Computed values

compound & symmetry & method & result \\
\hline
KCu2H3S2O10 & C2/m & r²SCAN & electron mass (along b) 16 m_e \\
cerium mercury vanadium oxide (CeHgV₂O₈) & I-4m2, tetragonal & r²SCAN & electrons per atom (filled shells, Ce 5d) 1.3; band centre from the valence band top (filled shells, Ce 5d) -2.80 eV; electrons per atom (filled shells, Ce 4f) 0.8; band centre from the valence band top (filled shells, Ce 4f) -1.42 eV; electrons per atom (filled shells, Hg 5d) 9.9; band centre from the valence band top (filled shells, Hg 5d) -4.13 eV \\